| Compound | Case | Functional | Nearest-neighbor S–Zn distance (3 Zn atoms) [Å] | S–Zn stretching force constant for the 3 nearest Zn neighbors [eV/Å²] | d(S–Zn) for the 4th nearest Zn atom [Å] | Spring constant along the line from sulfur to the 4th closest zinc atom [eV/Å²] |
|---|---|---|---|---|---|---|
| wurtzite ZnO | S substitutional on O (S_{O}), neutral charge state | r2SCAN | 2.23 | 7.1 | 2.25 | 6.4 |